DFT results

## Zr substituting for W in amorphous W₅₀Si₂₀N₃₀, arithmetic mean over sites
PBEsol on r²SCAN geometries results
remark: not checked against measurements; a learned potential made the glass; some hops end in hardly any well; some hops differ from the host atom's; sites were chosen for an easy hop of the host's atom
Ea(vacancy hop) − Ea(W self-hop), from barrier difference minus vacancy binding: -1.36 eV